Simulation summary

Q: What does HSE give for the complex formed by a vacant Hf site and a vacant O site (VHf–VO) in m-HfO₂ (charge -3, spin 1/2, on the O site with 3 Hf at a mean 2.08 Å, about C1 symmetry, nucleus: Hf with 7 O at 2.05 to 2.25 Å, 3.37 Å from the atom with the most spin) (remark: hardly checked against measurements for such a metal; the orbital term is left out, and may be large; the isotropic part lacks core polarization)?
A: The smallest-magnitude principal value of the ¹⁷⁷Hf hyperfine tensor is 22.2 MHz, the intermediate-magnitude principal value of the ¹⁷⁷Hf hyperfine tensor is 23.3 MHz and the largest-magnitude principal value of the ¹⁷⁷Hf hyperfine tensor is 24.3 MHz.